compound, case, method, remark, "Zn 1s binding energy shift without final-state effects, relative to the Zn average in the defect-free film [eV]", "ΔEB(Zn 1s, initial state) with respect to the same site in the defect-free cell [eV]"
a-GaZnO (Ga:Zn = 1:5), "Zn atom (bonded to 4 O; 3.29 Å from the defect) at an O vacancy holding one H (charge -1; as H on metal; the missing O was bonded to 1 Ga and 2 Zn; nearest metals Ga at 1.5 Å, Zn at 1.5 Å, Zn at 1.9 Å, Zn at 3.1 Å and Zn at 3.2 Å)", r2SCAN meta-GGA, "not checked against measurements; a learned potential made the glass; it may ionize in a larger cell; metals trap two of the electrons, and in HSE06 such forms are almost never as stable as charge +1; without the cell's charged background, about 0.2 eV higher per unit of positive charge; with the core hole its sign may differ", -0.78, -0.02